We ran r2SCAN on Ni2CuGa in P4/mmm (+4.5% [110]/[001] shear strain) and found that its lowest optical phonon at the zone centre (negative if imaginary) is 158.1 cm⁻¹.

When Ir2CuZn3 in Cmmm is calculated with PBEsol, the lowest optical phonon at the zone centre (negative if imaginary) is 55.04 cm⁻¹.

We ran HSE06 on KNa2As in Fm-3m and found that its lowest optical phonon at the zone centre (negative if imaginary) is 100.6 cm⁻¹.

We ran PBEsol on Sc2InAlN4 in P2/m and found that its lowest optical phonon at the zone centre (negative if imaginary) is 147.7 cm⁻¹, its mean electronic relative permittivity is 8.473, its mean lattice thermal conductivity at 300 K is 6.980 W/(m K), its mean lattice thermal conductivity at 300 K with a single isotope of each element is 6.983 W/(m K) and its long-wavelength refractive index (mean over directions) is 2.911.

We ran SevenNet-0 (machine-learned potential) on IrPS in P213 and found that its lowest optical phonon at the zone centre (negative if imaginary) is 71.76 cm⁻¹.

We ran PBEsol on MgCd3Hg2Te6 in P3m1 and found that its lowest optical phonon at the zone centre (negative if imaginary) is 15.99 cm⁻¹.

We ran Stillinger-Weber (force field) on Zn5Se2Te3 in I-4m2 and found that its lowest optical phonon at the zone centre (negative if imaginary) is 52.24 cm⁻¹.

We ran PBEsol on Ni4SnSiO8 in F-43m and found that its lowest optical phonon at the zone centre (negative if imaginary) is 138.2 cm⁻¹.